Be₃Ru (space group No. 59), ion: Be, by: vacancy, directions: 1 | a learned potential (on structures that it relaxed and DFT didn't) | diffusion barrier of beryllium vacancies along the easiest route, computed with a machine-learning force field (MLFF): 0.62 eV